Simulation summary

r2SCAN+rVV10 run on Au2In2Pd3 [R-3m, no. 166], zinc at the gold position, on 1 of 8 sublattice sites finished: D(E) averaged from about 0.4 eV below to about 0.4 eV above E_F = 0.328 states/eV per atom